compound, space group, system, method, remark, ⁶⁹Ga quadrupole coupling constant [MHz], site spin magnetisation (Voronoi-cell integration) [electrons]
wurtzite GaN, -, "P–Cd defect pair (P_N–Cd_Ga), charge 0, spin 1/2, about Cs symmetry, nucleus: Ga with 3 N at 1.92 to 1.94 Å and 1 P at 2.22 Å, 2.22 Å from the atom with the most spin, mean of 2 alike", DD-PBE0 on HSE06 geometries, -, 11.0, 0.007
beta-Ga2O3, C2/m, "Br on O's site, charge +2, spin 1/2, on the O site with 3 Ga at a mean 1.91 Å, about C1 symmetry, nucleus: Ga with 5 O at 1.90 to 2.05 Å and 1 Br at 2.64 Å, 4.91 Å from the atom with the most spin", DD-PBE0 on HSE06 geometries, this charge is never the stable one, 17.0, 0.013